Simulation summary

Crystal & Space group & Case & Functional & Result \\
\hline
In & - & (10-11) film, about 12 Å thick, with Sb for the outermost In & PBE+rVV10L & work function 4.6 eV \\
rhombohedral InAlSb$_2$ & R3m & neutral point defect Al$_\text{In}$, 28-atom cell, μ$_i$ = μ$_i$(pure element) & MACE-MPA-0 (machine-learned potential) & formation energy -0.1 eV \\